DFT results

According to BEEF-vdW on rev-vdW-DF2 geometries, an ordered monolayer of the amine C8H19N (R-NH2 → RNH2*, R = octyl) on bare Cu(100) (3.94 molecules per nm², 1 per cell) (remark: this kind of calculation missed its lab check; such changes were mostly too negative) has a work-function modification Δϕ due to the coating of -2.33 eV.